When Ir₂Ba(001) surface (P4₃32) (6.7 Å film) is calculated with PBEsol, the mean density of states in a window of roughly ±0.2 eV centred on EF is 0.641 states/eV per atom.